Calculated properties

compound & symmetry & system & functional & remark & result \\
\hline
bare MgO(100) & - & Si atom (bonded to 2 H and 2 I, and to O of the surface) of intact adsorbed SiH2I2, coverage 0.71 per nm² & r²SCAN+rVV10 & - & bond length Si-H 1.50 Å; bond length Si-I 2.64 Å; bond length Si-O (to the surface) 1.69 Å; height above the adsorbate-free surface's top heavy atom 2.0 Å \\
Zr at the Rh/TiN coincidence phase boundary with (111) planes facing each other and N-terminated TiN & - & A = 1.00 nm² per solute, coincidence lattice of 16:13 surface meshes, azimuthal rotation 13.9°, TiN strained by -0.4% and -0.4% & DFT-r2SCAN & not checked against measurements; an idealized interface, with no sites tried inside the TiN & segregation energy from a substitutional site in bulk Rh (negative if bound) (most stable site) -1.62 eV \\
heavily lead-doped 3C-SiC (F-43m) with 1.56% carbon-site substitution (7.6×10²⁰ cm⁻³) & - & neutral dopants in a periodic supercell, undoped r2SCAN lattice parameters, without SOC & HSE06 on r²SCAN geometries & not checked against measurements & band velocity relative to the undoped band's (corrected for the array's band folding, conduction band, at the level that one electron per dopant would reach) 1.01; spectral weight kept by the unfolded band (conduction band, at the level that one electron per dopant would reach) 89 %; share of the band on Pb (conduction band, at the level that one electron per dopant would reach) 3.2 %; share of the band on the replaced atom before doping (conduction band, at the level that one electron per dopant would reach) 0.4 % \\
surface reaction cyclo[CCCHCH(O)CHCH](ads) → cyclo[CCCHCCH(O)CH](ads) + H(ads) on Ir(100) & - & - & optB88-vdW//rev-vdW-DF2 & the same calculation in rev-vdW-DF2 missed its lab check & activation barrier from the adsorbed reactant 1.50 eV \\
Ni(CH2CHCH2)Cp adsorbed on Si-terminated NiSi2(111) precovered with 2.6 N(CH3)2 per nm² & - & 1.15 nm² cell & r²SCAN+rVV10//rev-vdW-DF2 & the same calculation in rev-vdW-DF2 missed its lab check on clean surfaces & formation energy (against Ni(CH2CHCH2)Cp(g)) -1.45 eV; change in adsorption energy from the clean surface (positive if weaker) 0.49 eV \\
free-standing (010) slab of polar orthorhombic (Pca21) ZrO₂ with 6 cation layers & - & top and bottom surfaces each with 1 NH replacing oxygen per 27 Å² cell, polar direction c & LDA on r²SCAN+rVV10 geometries & not checked against measurements; the bare film is only metastable & energy change from the bare film (per O replaced by NH, taking up NH3 and giving off H2O, negative if favorable) 1.446 eV \\
gaseous La(vinyl)3 & - & name: trivinyllanthanum & binary-encounter-Bethe (BEB) theory on Hartree-Fock orbitals with an ωB97M-V threshold & not checked against measurements & total electron-impact ionization cross section at 10 eV 0.405 Å²; total electron-impact ionization cross section at 12 eV 2.19 Å²; total electron-impact ionization cross section at 15 eV 4.80 Å²; total electron-impact ionization cross section at 20 eV 9.06 Å²; total electron-impact ionization cross section at 30 eV 14.9 Å²; total electron-impact ionization cross section at 50 eV 19.7 Å² \\
GeSe glass & - & one H2 molecule, energetically preferred site in one glass model, centered 3.42 Å from the nearest atom of the unperturbed network, closest approach H–Se at 3.21 Å, guest at rest & r²SCAN+rVV10 & a learned potential made the glass & Bader charge of the molecule -0.02 e; bond length in the molecule 0.748 Å; largest displacement of an atom of the glass 0.04 Å; strain energy of the glass 0.00 eV \\
single platinum atom on the (0001) face of magnesium & - & - & r²SCAN+rVV10 & this method missed its lab check on barriers; the search for paths was incomplete; the adatom is metastable, as it's lower once it enters or rearranges the surface; a saddle lies slightly off the traced path & hopping diffusion barrier in the easiest direction 0.198 eV; barrier for exchange with a surface atom 0.237 eV \\
OH-terminated α-cristobalite SiO₂(101) bearing 4.9 single Si–OH groups per square nanometer & - & surface O atom (bonded to Si, and to Al of the adsorbate; 0.3 Å below the adsorbate-free surface's top heavy atom) beside the adsorbed product of the step O-AlEt2* + O3 → O-AlEt(OOOEt)* (earlier: AlEt3 monomer binds at O-H and loses Et as C2H6), areal coverage of 0.61 per square nanometer & r²SCAN+rVV10 & the product may have lower forms & bond length O-Si 1.59 Å; bond length O-Al (to the adsorbate) 1.73 Å \\
Al₂O₃ (amorphous, 7.2 surface OH per nm²) & - & surface O atom (bonded to H and Al, and to Mo of the adsorbate; 0.6 Å below the adsorbate-free surface's top heavy atom) beside reacted Mo(NtBu)2(NMe2)2 (turned into C12H31MoN4 (with H from the slab, on O)), areal coverage of 0.45 per square nanometer & HSE06 ΔSCF on r²SCAN+rVV10 geometries & its lab check passed, but had no case like this; one small patch, and a learned potential made the glass; the surface is metastable, as it has a lower form; other products may be lower & core-level O 1s binding energy (from the vacuum level of the adsorbate-free surface, calibrated to one measured line) 536.96 eV; core-level O 1s binding-energy shift (relative to the substrate's own line) 0.97 eV \\
otherwise H-terminated Si(110) & - & reaction SiH3Cl(g) → SiH2Cl* + H* (dissociative adsorption) at two top atoms that face each other across a trough (bare Si and bare Si), surface cell area 1.25 nm² & r²SCAN+rVV10 & this method missed its lab check on barriers & activation barrier (from the adsorbed state) 0.16 eV; transition-state energy (relative to the separated reactants) -0.08 eV; reverse barrier 2.34 eV; overall barrier (largest rise from any state to a later one) 0.16 eV \\
amorphous In-Ga oxide (In:Ga = 1:5) & - & O atom (of a hydroxyl; neighbours Ga at 1.95 Å (which has 5 O), Ga at 2.18 Å (5 O); H at 0.965 Å; 0.97 Å from the defect) at interstitial H (charge -1; as a hydroxyl; nearest metals Ga at 2.6 Å, Ga at 2.7 Å, Ga at 2.8 Å, Ga at 2.9 Å and Ga at 3.0 Å) & LAK ΔSCF on r²SCAN geometries & a learned potential made the glass; metals trap two of the electrons, and in HSE06 such forms are almost never as stable as charge +1; includes a lasting rearrangement of the glass; without the cell's charged background, about 0.2 eV higher per unit of positive charge & core-level O 1s binding-energy shift (relative to its element's mean in the defect-free film) 0.44 eV \\
intermediate 2 for water attack cleaving the Si–O bond of Si(OH)₃–OSi(OH)₂F, a cluster model of SiO₂, in aqueous solution & - & 3 further explicit waters, in pure water, associative path; at this point: adduct & B3LYP-D4/C-PCM & - & Si-O distance (bond to the leaving group) 1.762 Å \\
gas-phase dissociative electron attachment e⁻ + AsMe2(NEtMe) → AsMe(NEtMe) + CH3⁻ & - & - & CCSD(T)//ωB97X-D3(BJ) & not checked against measurements & thermochemical threshold energy at 0 K 2.56 eV \\
In-Ga-Zn oxide (amorphous, 10:1:1 metal atomic ratio) & - & In atom (bonded to 5 O; 3.96 Å from the defect) at an O vacancy holding one H (charge +1; as H on metal; the missing O was bonded to 2 In and 1 Ga; nearest metals Ga at 2.0 Å, In at 2.3 Å, In at 2.7 Å, Zn at 3.7 Å and Ga at 3.8 Å) & HSE06 on r²SCAN geometries & such values missed their lab check, which had only other elements; a learned potential made the glass; the sign means little, as η is near 1 & quadrupole coupling C_Q of ¹¹⁵In 207 MHz \\
In₂O₃ in the amorphous phase & - & In atom (bonded to 6 O; 3.81 Å from the defect) at interstitial H (charge +1; as a hydroxyl; nearest metals In at 2.4 Å, In at 2.7 Å, In at 2.7 Å, In at 2.8 Å and In at 2.8 Å) & HSE06 on r²SCAN geometries & such values missed their lab check, which had only other elements; a learned potential made the glass & quadrupole coupling C_Q of ¹¹⁵In 152 MHz \\
ordered Hf₀.₅Zr₀.₅O₂ & Pc & Mg_{Hf}-Ta_{Hf} associate, polar orthorhombic phase, Hf and Zr in alternate (001) planes, charge 0, spin 1/2, about C1 symmetry, nucleus: O with 2 Hf at 2.02 to 2.21 Å and 1 Zr at 2.17 Å, 2.62 Å from the atom with the most spin & r²SCAN on HSE06 geometries & in a test radical the isotropic part was over 25% off the all-electron value & isotropic ¹⁷O hyperfine coupling a -15.8 MHz; axial ¹⁷O hyperfine coupling b (A∥ = a + 2b) -14.1 MHz \\
TaSi2 & P6222 & cleavage on the (0001) plane, C40 structure, cut between atomic planes 2.19 Å apart, with Ta and Si outermost on both sides & PBEsol on rescaled r²SCAN geometries & not checked against measurements & relaxed work of separation (both faces together, in the 1×1 cell) 5.21 J/m²; rigid work of separation (both faces together, unrelaxed) 5.46 J/m²; peak traction (in rigid separation, estimated at r2SCAN's peak opening) 39.7 GPa \\
initially bare rutile SnO2(110), after adsorbing 3.1 H per nm² & - & removal of one surface atom as H2O(g), 1.29 nm² cell & rev-vdW-DF2//r²SCAN+rVV10 & not checked against measurements; a rebuilt layer, which a real surface needn't reach; an upper bound; electrons probably enter the slab's conduction band, so it's sensitive to the cell and method; sensitive to the slab's thickness & removal energy (at the easiest site found, with any ligands taken from the surface) 2.19 eV \\
the reactant complex of the gas-phase protolysis SiHCl(OH)2 + H2O → SiH(OH)3 + HCl & - & singlet & ωB97X-D3(BJ) & - & Si-Cl distance (bond that the reaction breaks) 2.05 Å; Si-Cl Mayer bond order (bond that the reaction breaks) 1.14; H-O distance (bond that the reaction breaks) 0.97 Å; H-O Mayer bond order (bond that the reaction breaks) 0.98; Si-O distance (bond that the reaction forms) 3.42 Å; Si-O Mayer bond order (bond that the reaction forms) 0.02 \\
gas-phase dissociative ionization e⁻ + SiMe2(NMe2) → SiMe2 + NMe2⁺ (rearranged) + 2 e⁻ & - & - & PBE0-D3(BJ)//ωB97X-D3(BJ) & not checked against measurements & thermochemical threshold energy at 0 K 8.85 eV \\
pristine Al(111) & - & C atom (in C6H7; bonded to 3 H and C) of reacted Pt(MeCp)Me3 (split into C3H9Pt (on Al) and C6H7 (on Al)), areal coverage of 0.91 per square nanometer & r²SCAN ΔSCF on r²SCAN+rVV10 geometries & not checked against measurements; other products may be lower & initial-state part of the C 1s shift (relative to C bonded to 3 H and C in gaseous Pt(MeCp)Me3, after adding the adsorbate-free surface's work function) 0.45 eV \\
In-Ga-Zn oxide (amorphous, 3:1:1 metal atomic ratio) & - & O atom (bonded to 2 In and 2 Zn; 3.16 Å from the defect) at interstitial H (charge -1; as H on metal; nearest metals Zn at 1.6 Å, In at 2.3 Å, In at 2.6 Å, Zn at 3.7 Å and Ga at 3.7 Å) & HSE06 on r²SCAN geometries & such values missed their lab check; a learned potential made the glass; usually not the lowest form at this charge; includes a lasting rearrangement of the glass & quadrupole coupling C_Q of ¹⁷O 2.60 MHz \\